We ran LAK on r2SCAN geometries on an O atom (bonded to 1 In and 2 Ga; 2.93 Å from the defect) at interstitial H (charge -1; as a hydroxyl; nearest metals Zn at 2.6 Å, Zn at 2.7 Å, In at 2.7 Å, Ga at 3.1 Å and Ga at 3.3 Å) in amorphous-phase InGaZnO<sub>4</sub> (remark: such values missed their lab check; a learned potential made the glass; metals trap two of the electrons, and in HSE06 such forms are almost never as stable as charge +1; includes a lasting rearrangement of the glass) and found that its quadrupole coupling C_Q of ¹⁷O is 3.15 MHz.